Simulation summary

Q: What does GGA-PBEsol give for gallium-site lead (Pb_{Ga}) in yttrium scandium gallium nitride YScGaN3 in P3m1, No. 156 (substitution level 1/4)?
A: The substitution energy is 3.1 eV.

Q: What does AM05 give for a (001) slab of C54-titanium disilicide (8.5 Å thin film) (remark: doubtful: it includes the strain energy of another functional's geometry)?
A: The surface energy is 2.2 J/m2.

Task: estimate the GGA-PBE result for a neutral ruthenium vacancy defect (Vac_{Ru}) in barium ruthenium phosphide BaRu2P2 in I4/mmm, No. 139 (25-site supercell, all Δμ = 0 relative to the elemental phases) (remark: doubtful: it includes the strain energy of another functional's geometry).
Answer: defect formation energy 1.9 eV

Task: estimate the vdW-DF-cx result for a (100) slab of calcium palladium germanide CaPd2Ge2 in I4/mmm, No. 139 (8.7 Å thin film) (remark: doubtful: it includes the strain energy of another functional's geometry).
Answer: surface energy 1.2 J/m2

Q: What does GGA-PBEsol give for wurtzite magnesium oxide in P63mc, No. 186?
A: The energy of formation is -2.7 eV/atom.
Experiment gives MgO (fcc, Fm-3m) a formation enthalpy of -143.84 kcal/mol (298 K).

Q: What does GGA-PBE give for a (10-10) slab of ordered Zr0.5Ti0.5N in R-3m, No. 166 (5.4 Å thin film)?
A: The density of states within about 0.2 eV of the Fermi level is 0.555 states/eV per atom.

Task: estimate the LAK result for a 2D form of HfSnS2SeTe (remark: doubtful).
Answer: work function 5.2 eV

Task: estimate the SevenNet-l3i5 (machine-learned potential) result for InAlNSb in P3m1, No. 156.
Answer: volume 22 Å³/atom

Q: What does LDA give for the (11-20) surface of YAgSe2 in P3m1 (8.3 Å film)?
A: The electron affinity is 3.7 eV.

Task: estimate the r2SCAN+SOC result for zirconium-site titanium (Ti_{Zr}) (site 2 of 2) in hafnium zirconium niobium nitride Hf2Zr2NbN5 in R3m, No. 160 (16.7% Ti doping).
Answer: density of states within about 0.4 eV of the Fermi level 0.345 states/eV per atom

Q: What does rev-vdW-DF2 give for the (11-20) surface of wurtzite InN in P63mc (7.0 Å film)?
A: The electron affinity is 5.0 eV.
When InN (P63mc) is measured, the electron affinity is 5.8 eV.

Task: estimate the GGA-PBEsol result for copper-site magnesium (Mg_{Cu}) in 2H delafossite copper indium oxide (substitution level 1/8).
Answer: lattice constant a 3.318 Å, lattice constant c 11.65 Å, mean distance from the doped site to its 2 nearest neighbours 1.880 Å and change in volume per atom 1.466 %

Q: What does r²SCAN give for a neutral oxygen vacancy defect (Vac_{O}) (site 2 of 4) in HAl5O8 in P63mc, No. 186 (28-atom supercell)?
A: The mean outward shift of the defect site's first shell of neighbours is -0.028 Å and the largest shift of a host atom is 0.150 Å.

Q: What does PBE+D3(BJ) give for ordered GaSe0.5S0.5 in P3m1, No. 156?
A: The computed band gap is 1.2 eV.

Task: estimate the r²SCAN result for GeSn2Si3N8 in Pm, No. 6.
Answer: volume 13 Å³/atom

Q: What does r²SCAN give for a (11-20) slab of tantalum niobium carbide Ta2Nb2C3 in R3m, No. 160 (4.7 Å thin film)?
A: The density of states within about 0.2 eV of the Fermi level is 0.543 states/eV per atom.